{"formula": "orthorhombic LaBiNi₂O₆", "sg": "Pmc2₁", "xc": "r2SCAN+U", "atomic volume [Å^3/atom]": 11}
{"formula": "rhombohedral Mo₅Si₂N₈", "sg": "R3m", "xc": "PBE", "atomic volume [Å^3/atom]": 11}
{"formula": "orthorhombic BaSrCr₂Se₄", "sg": "Pmmn", "xc": "PBE", "atomic volume [Å^3/atom]": 27}
{"formula": "hexagonal FeTiN₂", "sg": "P6₃/mmc", "xc": "r2SCAN", "ΔHf [eV per atom]": -1.0}
{"formula": "monoclinic La₂CuFeO₆", "sg": "P2₁/c", "xc": "r2SCAN+U", "maximum local moment m_max [Bohr magnetons]": 3.76, "saturation magnetic polarisation Js [T]": 0.30, "energy by which FM order is favored over the best competing order [meV per magnetic atom]": 51}
{"formula": "tetragonal NbVCo₄Zn₂", "sg": "P4/mmm", "case": "double counting: fixed, kelvin: 600", "xc": "PBEsol+DMFT at 600 K with a fixed double counting, paramagnetic", "paramagnetic DMFT band gap [eV]": 0.0, "DFT+DMFT mass enhancement factor": 1.6, "γ per formula unit (DMFT) [mJ/(mol K²)]": 35.0, "maximum single-axis long-lived local moment of the paramagnetic phase from DMFT [Bohr magnetons]": 0.4, "maximum instantaneous local moment along a single axis (DMFT) [Bohr magnetons]": 1.86}
{"formula": "orthorhombic AcAsTe", "sg": "Pnma", "xc": "HSE06", "calculated Eg [eV]": 0.5}
{"formula": "rhombohedral MgFeS₂", "sg": "R3̄m", "xc": "r2SCAN", "shear modulus G [GPa]": 52, "modulus of elasticity [GPa]": 131}
{"formula": "cubic Ru₃Ge₃As₄", "sg": "Im3̄m", "xc": "r2SCAN", "atomic volume [Å^3/atom]": 16}
{"formula": "orthorhombic CaEr₆Pt₂Po₂", "sg": "Imm2", "xc": "r2SCAN", "remark": "4f moments left out", "maximum local moment m_max [Bohr magnetons]": 0.08, "saturation magnetic polarisation Js [T]": 0.01, "Fermi-level spin polarization magnitude [%]": 27, "energy by which FM order is favored over the best competing order [meV per magnetic atom]": 7}
{"formula": "orthorhombic VBr₄ (vanadium tetrabromide)", "sg": "Cmc2₁", "xc": "r2SCAN+U+rVV10", "ΔHf [eV per atom]": -0.8}
{"formula": "monoclinic VTcI₆", "sg": "P2₁/m", "xc": "r2SCAN+rVV10", "density ρ [g/cm3]": 5.39, "energy relative to competing phases [meV atom⁻¹]": -35, "cohesive energy Ec [eV per atom]": 3.03}
{"formula": "monoclinic Cu₂ZnB₂S₅", "sg": "C2", "xc": "HSE06", "ΔHf [eV per atom]": -0.5}
{"formula": "Li2NiFeO4", "sg": "P21", "xc": "r2SCAN", "calculated Eg [eV]": 1.4}
{"formula": "cubic Ca₁₂Pt₇", "sg": "Im3̄", "xc": "r2SCAN", "atomic volume [Å^3/atom]": 27}
{"formula": "trigonal Li₇Y₃Ag₂P₆", "sg": "P31m", "xc": "r2SCAN+rVV10", "net spin moment [μB/atom]": 0.0}